formula; case; functional; remark; result
Mo(110) (clean surface); ordered monolayer of the thiol C11H24OS (R-SH → RS* + ½ H2, R = 11-hydroxyundecyl), 2-molecule cell, 4.09 molecules/nm²; rev-vdW-DF2; "this kind of calculation missed its lab check; such changes were mostly too negative"; coating-induced work function change -3.10 eV
NH2NH_ads on rhodium (211); -; optB88-vdW//rev-vdW-DF2; the same calculation in rev-vdW-DF2 missed its lab check; energy of formation from NH3(g) and H2(g) 0.32 eV
Mg + Sn system (two neutral atoms in free space); lowest electronic state found, unrestricted calculation; scalar-relativistic r²SCAN; -; "number of spin-up minus spin-down electrons with the atoms 0.2 Å apart 2; number of spin-up minus spin-down electrons with the atoms 0.25 Å apart 2; number of spin-up minus spin-down electrons with the atoms 0.3 Å apart 2; number of spin-up minus spin-down electrons with the atoms 0.35 Å apart 0.00; number of spin-up minus spin-down electrons with the atoms 0.4 Å apart 0.00; number of spin-up minus spin-down electrons with the atoms 0.45 Å apart 0.00"
Cu + Tc system (two neutral atoms in free space); vs. E_cm, classical scattering on the repulsive part of V(r), lowest state found; scalar-relativistic MP2; "not checked against measurements; less sure, as one determinant describes the pair poorly"; "transport cross-section σ_tr at E = 100 eV 3.89 Å²; transport cross-section σ_tr at E = 300 eV 2.47 Å²; transport cross-section σ_tr at E = 1000 eV 1.39 Å²; transport cross-section σ_tr at E = 3000 eV 0.758 Å²"